Simulation summary

Q: What does r²SCAN+rVV10 give for Mn2NCl (space group Pna21)?
A: The mean atomic volume is 16.9 Å³/atom.

Task: estimate the r2SCAN meta-GGA result for CaCo₃Ni₂ (space group #191).
Answer: magnetization M 1.04 Bohr magnetons per atom

Task: estimate the DFT (PBE) result for ReRu₃Pt₂ (space group #189).
Answer: formation energy per atom -0.05 eV atom⁻¹

Q: What does PBEsol+DMFT at 600 K, paramagnetic give for KTcO3 (space group Pm-3m) (double counting: following, kelvin: 600)?
A: The charge gap of the paramagnetic DMFT solution is 0.0 eV, the m*/m_DFT from DMFT is 1.4, the Sommerfeld constant per formula unit calculated within DMFT is 6.7 mJ/(mol K²), the largest long-lived local moment of the paramagnet along a single axis from dynamical mean-field theory is 0.4 μB and the largest instantaneous local magnetic moment along one axis from DMFT is 1.80 μB.

Q: What does r2SCAN meta-GGA give for FeRhPtCu (space group #99)?
A: The bulk modulus B_0 is 217 GPa.

Q: What does the free ion's multiplets give for EuOCl (space group #166)?
A: The theoretical free-ion effective moment per f ion at 300 K is 3.1 μB.

Task: estimate the DFT (PBE) result for Lu₄O₄SeS (space group #10).
Answer: formation energy per atom -3.06 eV atom⁻¹

Q: What does PBEsol+DMFT at 600 K, paramagnetic give for Co₂NbO₆ (space group #162) (double counting: following, kelvin: 600)?
A: The charge gap of the paramagnetic DMFT solution is 0.0 eV, the m*/m_DFT from DMFT is 1.6, the Sommerfeld constant per formula unit calculated within DMFT is 43.4 mJ/(mol K²), the largest long-lived local moment of the paramagnet along a single axis from dynamical mean-field theory is 0.4 μB and the largest instantaneous local magnetic moment along one axis from DMFT is 1.33 μB.

Task: estimate the r2SCAN meta-GGA result for Cu₅Mn₄O₈ (space group #12).
Answer: calculated VBM–CBM gap 0.00 eV

Task: estimate the r2SCAN meta-GGA result for double perovskite Sr₂YIrO₆ (space group #14).
Answer: calculated VBM–CBM gap 0.00 eV

Q: What does r²SCAN+U+rVV10 give for MnCrBr4 (space group P21212)?
A: The current spin polarization along the optimal direction is 0.0 %, the largest altermagnetic band splitting is 0.00 eV, the mean altermagnetic spin-splitting energy ⟨ΔE⟩ is 0.000 eV and the stabilization energy of the best altermagnetic state over the best non-altermagnetic state is -11.3 meV per magnetic atom.

Q: What does r2SCAN meta-GGA give for TiFeCo4Si2 (space group I41/amd)?
A: The largest atom-resolved magnetic moment is 3.10 μB, the μ_0M_s is 1.03 T, the absolute value of the spin polarization at E_F is 100 % and the E(lowest non-FM order) − E(FM) is 111 meV per magnetic atom.